DFT results

* non-crystalline In–Ga–Zn oxide with [In]:[Ga]:[Zn] = 1:2:1, O atom (bonded to 2 In and 2 Ga at 1.90 to 2.47 Å), sample 3, generated by quenching, no defect introduced: LAK on r2SCAN geometries (remark: such values missed their lab check; a learned potential made the glass) ¹⁷O NMR quadrupolar coupling parameter C_Q 3.09 MHz
* GaN(10-10) (clean surface), etch step NF3(g) → 3 F (each on 1 Ga) + N (on 1 N), which frees N2 (NF3 breaking its N-F bond), in-plane cell area of 0.99 nm²: r2SCAN+rVV10 change in zero-point energy from the adsorbed reactant to the transition state -0.06 eV, zero-point energy correction to the TS energy with respect to the isolated reactants -0.02 eV, zero-point energy term in the adsorption energy of the pre-reaction complex 0.04 eV, zero-point term in the energy of reaction, referenced to the separated reactants 0.01 eV